Calculated properties

At the PET-MAD-S 1.6 (machine-learned potential) level, the (10-10) surface of AlIn2Ga3As6 (P31m) (12.3 Å film) shows a surface formation energy of 0.53 J/m².

According to GGA-PBEsol, the (010) surface of Mg2SnO4 (Pbam) (14.7 Å film) has an ionisation energy of 6.73 eV.

At the SevenNet-0 (machine-learned potential) level, TiZrPb2O6 (P4/mmm, #123) shows an E_f of -2.36 eV per atom.

According to PBE+D3(BJ), Ag8SO3 (F-43m, #216) (remark: doubtful: it includes the strain energy of another functional's geometry) has an E_f of 0.00 eV per atom.